formula; symmetry; case; method; DOS near EF (about ±0.4 eV) [states/eV per atom]; near-EF spin polarization [%]; total spin magnetic moment of the cell [Bohr magnetons]; largest on-site spin moment [Bohr magnetons]
Mn4ZnGaC2; P-6m2; Mn_{Ga}^{0} defect, simulation box of 32 atoms; HISS; 0.272; -9.38; 50.99; 4.192